Within vdW-DF3-opt1, TaPt<sub>2</sub>Se<sub>2</sub>S<sub>3</sub>Te (space group Cm, #8) (remark: doubtful: it includes the strain energy of another functional's geometry) is found to have an energy relative to the composition-weighted average of TaPt<sub>2</sub>Se<sub>5</sub>Te and TaPt<sub>2</sub>S<sub>5</sub>Te in their Cm forms of -28.97 meV atom⁻¹.